Simulation summary

The (1 1 0) surface of TiZr2Mg2 [I4/mmm] (8.5 Å film) was studied in r²SCAN, where its work function equals 3.61 eV. The (10-10) surface of Ga3RuSr2 [P63/mmc] (5.0 Å film) was studied in GGA-PBEsol, where its work function equals 2.36 eV. Within vdW-DF3-opt2, the (100) surface of PdIn2 [Fddd] (8.2 Å film) is found to have a work function of 4.31 eV. Within HSE06, the (0 1 0) surface of YBa2S3 [C2/m] (18.9 Å film) is found to have a work function of 2.28 eV.